Simulation summary

With r2SCAN+U, we obtain for K2Co(H2P2O7)2·2H2O (#2) a mean phonon frequency (K) of 104 cm-1, a mean phonon frequency (Co) of 202 cm-1, a mean phonon frequency (H) of 1631 cm-1, a mean phonon frequency (P) of 633 cm-1 and a mean phonon frequency (O) of 497 cm-1.

Calculations on CrGeSe3 (#148) with r2SCAN+rVV10 yield a mean phonon frequency (Cr) of 217 cm-1, a mean phonon frequency (Ge) of 209 cm-1 and a mean phonon frequency (Se) of 152 cm-1.

With r2SCAN, we obtain for Cu3VTeS3 (R3m) a mean phonon frequency (Cu) of 142 cm-1, a mean phonon frequency (V) of 307 cm-1, a mean phonon frequency (Te) of 122 cm-1 and a mean phonon frequency (S) of 282 cm-1.

With r2SCAN+rVV10, we obtain for V3MoS8 (#8) a mean phonon frequency (V) of 272 cm-1, a mean phonon frequency (Mo) of 218 cm-1 and a mean phonon frequency (S) of 288 cm-1.